Computed values

a-InGaZnO$_{4}$ (cooling rate 3 K/ps), O atom (neighbours Ga at 1.83 Å (which has 4 O), Zn at 1.87 Å (3 O), In at 2.16 Å (4 O); 2.63 Å from the defect) at an O vacancy holding two H (charge +1; as H2; the missing O was bonded to 1 In, 1 Ga and 1 Zn; nearest metals In at 2.1 Å, Zn at 2.4 Å, Zn at 2.9 Å, Ga at 3.0 Å and Ga at 3.2 Å); HSE06 on r2SCAN geometries (remark: a learned potential made the glass; it may ionize in a larger cell; this form is never the stable one in HSE06); net s spin on the atom (in its PAW sphere): 0.012 electrons; net p spin on the atom (in its PAW sphere): 0.038 electrons